Computed values

rev-vdW-DF2 predicts that the reaction AlI3* → AlI2* + I* on Al-terminated θ-CuAl2(001) precovered with 2.2 dmap per nm² (1.83 nm² cell, dmap: 1-dimethylamino-2-propoxide) (remark: this method missed its lab check on clean surfaces' barriers; the surface itself rearranges) has an activation barrier from the adsorbed reactant of 0.14 eV.

PBEsol predicts that diffusion of the pair of substitutional Ru and a vacancy on Al sites along the Σ5 (310)[001] symmetric tilt grain boundary in CsCl-type RhAl (remark: not checked against measurements; not relaxed in its magnetic state) has a migration barrier (along [001]) of 0.73 eV.

rev-vdW-DF2 on r2SCAN+rVV10 geometries predicts that the reaction Nb-O + H2S → Nb-SH + H-O of one molecule with one Nb-O bond in non-crystalline Nb2O5 (one bond chosen as representative, 2.01 Å long, coordination 5 O at the attacked Nb and 2 Nb at the leaving O, angle at that O 141°) (remark: the same calculation in r2SCAN+rVV10 missed its lab check on reaction energies; a learned potential made the glass; the search is unsure in glasses with a metal; the attacked bond doesn't fully break) has a reaction energy (from the free gas and the empty glass, negative if favourable) of 0.91 eV.

DD-RSH-CAM predicts that a vanadium dopant on a Hf site in tetragonal hafnium oxide in P42/nmc, No. 137 (remark: less sure for a partly filled d or f shell; this method missed its lab check) has a transition level above valence band (-1/-2) of 5.34 eV and a transition level below conduction band (-1/-2) of 2.01 eV.

r2SCAN gives O interstitial in amorphous In-Zn-O (In:Zn = 1:3) (site where the 0 charge state forms a peroxide anion, one O coordinated to three Zn at 1.98, 2.04 and 2.42 Å, the other to two Zn at 1.98 and 2.04 Å) (remark: a learned potential made the glass; not checked against measurements, and a related check on crystals missed; a single hole may be bound too weakly; one site in one model; includes a lasting rearrangement of the glass) an effective correlation energy U of -0.45 eV.

r2SCAN+rVV10 gives tetragonal (P42/nmc) ZrO2 with Sc on 12.5% of the cation sites and compensating vacancies on 3.12% of the O sites (clamped to the polar phase's (001) plane at 0% biaxial strain, in its own lowest orientation, one quasi-random Zr28Sc4O62 cell) a volume per cation site of 33.59 Å³ and a mean in-plane stress (positive if tensile) of 1.6 GPa.

ωB97X-D3(BJ) predicts that gaseous Pt(NH2)(acac)⁺ (doublet, cation of: (acetylacetonato)(amido)platinum) has a zero-point energy of 3.815 eV.

HSE06 predicts that an Al vacancy near the SiO2/polar-Al0.25Ga0.75N interfaces (5.9 Å from interface 1 toward the Al0.25Ga0.75N bulk, metal-polar (0001) Al0.25Ga0.75N/SiO2 boundary, bonds to 4 N) (remark: one site in one model; a metastable level; a broken-symmetry spin state; this method missed its lab check; includes rebonding) has a vertical level above valence band of Al0.25Ga0.75N (charge +1 to 0) of 1.16 eV, a relaxation energy after the vertical transition (charge +1 to 0) of 0.61 eV and a mass-weighted displacement ΔQ between the charge states (+1/0) of 2.6 amu^½ Å.

HSE06 gives an O atom (bonded to 2 Si at 1.70 to 1.73 Å and 1 Zr at 2.31 Å; 3.8 Å from the defect's centre; 0.2 Å into the amorphous ZrO2 from the interface) at an O vacancy (charge +2; 3.1 Å into the amorphous SiO2 from the interface) in a stack of ZrO2 on SiO2 (both amorphous) (remark: one small model of the interface) an intrinsic-atomic-orbital (IAO) charge of O (ground state) of -0.90 e.

RPBE//rev-vdW-DF2 gives SiH2I2* on Si-terminated C54-TiSi2(111) with 4.4 preadsorbed CH3CH(CH3)O* per nm² (cell cross-section 1.36 nm^2) (remark: the same calculation in rev-vdW-DF2 missed its lab check on clean surfaces; the surface itself rearranges; the layer rearranges into a lower form than its reference; an adsorbed state may be short-lived; a pose with a barely broken bond is lower; it may split as it lands; the search may have missed a lower arrangement of the layer; it binds differently on the clean surface) a change in adsorption energy from the clean surface (positive if weaker) of -0.15 eV.

B3LYP-D4/C-PCM gives the first transition state in the aqueous cleavage of the Si-Ge bond of SiH2(OH)-GeH3 (a cluster model of SiGe) by F⁻ with NH4⁺ (3 further explicit waters, etchant at 1 mol/L, its parts already together, associative path; at this point: Si-F forms) a Si-Ge distance (bond to the leaving group) of 2.393 Å, a magnitude of the imaginary frequency of 115 cm-1, a Si-F distance (forming bond) of 2.156 Å and an angle between the forming bond and the bond to the leaving group of 86 degrees.

ωB97M-V//ωB97X-D3(BJ) gives the gas-phase ligand exchange MoH(O)2Br + AlH3 → MoH2(O)2 + AlH2Br (remark: not checked against measurements) a reaction enthalpy at 298 K of -12.7 kJ/mol, a Gibbs energy of reaction at 100 °C and 1 bar of -15.0 kJ/mol, a Gibbs energy of reaction at 200 °C and 1 bar of -15.5 kJ/mol, a Gibbs energy of reaction at 300 °C and 1 bar of -16.1 kJ/mol and a Gibbs energy of reaction at 400 °C and 1 bar of -16.6 kJ/mol.

LAK on r2SCAN geometries predicts that an O atom (bonded to 2 In and 2 Zn; 3.04 Å from the defect) at an O vacancy (charge 0; the missing O was bonded to 3 In; nearest metals In at 1.5 Å, In at 2.2 Å, In at 2.6 Å, In at 3.5 Å and Zn at 3.5 Å) in non-crystalline In–Ga–Zn oxide with [In]:[Ga]:[Zn] = 5:1:6 (remark: such values missed their lab check; a learned potential made the glass; includes a lasting rearrangement of the glass; the sign means little, as η is near 1) has a quadrupole coupling C_Q of ¹⁷O of 2.35 MHz.

HISS gives a regular Ge-Ge bond plus F near the GeO2-on-Ge(001) interface (depth in Ge = 1.1 Å, relative to interface 1) (remark: one site in one model; a metastable level in HSE06; the same calculation in HSE06 missed its lab check) a transition level above valence band of Ge (+1/0) of 0.73 eV and a transition level above valence band of Ge (0/-1) of 0.32 eV.

rev-vdW-DF2 gives the reaction Co(CH3CH(CH2)NC(CH3)NCH(CH3)CH3)* → Co* + CH3CH(CH2)NC(CH3)NCH(CH3)CH3* on Co/Si-terminated CoSi(100) precovered with 15.4 Si per nm² (1.56 nm² cell) (remark: this method puts whole depositions too far uphill; the surface itself rearranges; the layer rearranges into a higher form than its reference, and a lower one may exist; the layer rearranges into a lower form than its reference; an adsorbed state may be short-lived; the layer is metastable) a reaction energy (each species adsorbed separately) of -0.53 eV.

harmonic transition-state theory on r2SCAN+rVV10//rev-vdW-DF2 gives the formation of Ni(NO)* and cyclo[CCHCHCHCH]* from Ni(cyclo[CCHCHCHCH])(NO)* on the NiAl(100) surface terminated by Al atoms (remark: the same calculation in rev-vdW-DF2 missed its lab check on barriers; an adsorbate's ring lies on the surface, and has nearly left its metal; a lower path, on which other bonds change too, may exist) a log10 of the forward rate constant in s⁻¹ (200 °C) of 3.0, a log10 of the forward rate constant in s⁻¹ (300 °C) of 4.7 and a log10 of the forward rate constant in s⁻¹ (400 °C) of 5.9.

ωB97X-D3(BJ) gives the product complex of the gas-phase ligand exchange Hf(N(CH3)2)4 + Si2H6 → HfH(N(CH3)2)3 + CH3N(CH3)SiH2SiH3 (singlet) a Hf-N distance (bond that the reaction breaks) of 2.34 Å, a Hf-N Mayer bond order (bond that the reaction breaks) of 0.38, a Si-H distance (bond that the reaction breaks) of 1.86 Å, a Si-H Mayer bond order (bond that the reaction breaks) of 0.29, a Hf-H distance (bond that the reaction forms) of 1.99 Å and a Hf-H Mayer bond order (bond that the reaction forms) of 0.53.

r2SCAN gives O bound to the Zr vacancy in cubic zirconium nitride in Fm-3m, No. 225 (O coordinated by 3 Zr and 4 N) a shortest O-Zr distance of 2.03 Å, a shortest O-N distance of 2.28 Å and a distance of O from the nearest ideal Zr site (a vacated one) of 1.62 Å.

HISS predicts that the Mg_Si–Si_C complex in 4H-silicon carbide (on the quasi-cubic site of C and the quasi-cubic site of Si, net spin 0 μB at charge 0 and 1 μB at charge -1) (remark: this method missed its lab check) has a transition level above valence band (0/-1) of 1.63 eV and a transition level below conduction band (0/-1) of 2.06 eV.

ωB97M-V/SMD//B3LYP-D4 predicts that the aqueous cleavage of the B-O bond of B(OH)2-OSi(OH)3 (a cluster model of borosilicate glass) by OH⁻ (6 further explicit waters, etchant at 1 mol/L, associative path) (remark: this method missed its lab check) has a Gibbs energy barrier at 25 °C (largest rise from the reactants or any minimum reached first) of 41.2 kJ/mol and a log10 of the Eyring rate per bond in s⁻¹ (25 °C, 1 mol/L of etchant) of 5.6.

HSE06 gives an O vacancy close to the o-HfO2(100)/a-SiO2 heterointerface (within a-SiO2, 3.3 Å beyond interface 2, first shell of 2 Si) (remark: one site in one model) a net spin moment (charge state +1) of 1 μB, a shortest distance across the vacancy, Si-Si (charge state +1) of 2.97 Å and a largest Hirshfeld spin of one atom, on Si (charge state +1) of 0.33 μB.

HSE06 gives the Y_Al–v_N complex in aluminum nitride (charge +2, spin 1/2, about Cs symmetry, nucleus: N with 4 Al at 1.85 to 1.94 Å, 1.85 Å from the atom with the most spin, mean of 2 alike) an isotropic ¹⁴N hyperfine coupling a of 5.38 MHz, an axial ¹⁴N hyperfine coupling b (A∥ = a + 2b) of 0.91 MHz, a quadrupole coupling eQVzz/h of ¹⁴N of 0.70 MHz, a field-gradient asymmetry η of 0.52, a net spin on the atom (in its Voronoi cell) of 0.018 electrons and a net s spin on the atom (in its PAW sphere) of 0.002 electrons.

DD-r2SCAN predicts that the Be_Ga–v_As complex in gallium arsenide (magnetic moment 1 μB in charge state +1 and 0 μB in charge state 0, metastable configuration in charge states +1 and 0) (remark: one charge is never the lowest (negative U); such values missed their lab check) has a vertical emission energy if radiative (electron capture at charge +1) of 0.48 eV and a vertical photoionization energy (hole release from charge +1) of 0.86 eV.

PBEsol on r2SCAN+rVV10 geometries predicts that a short-circuited capacitor of (001)-oriented monoclinic HfO2 (space group P21/c) with (110)-oriented iridium electrodes (8 cation planes, clamped to the polar-phase lattice, diad axis a along the polar phase's long axis, fcc iridium electrodes lattice-matched to the film, ideally abrupt, monodomain) (remark: not checked against measurements) has an out-of-plane electric field in the film (magnitude) of 0.0 MV/cm.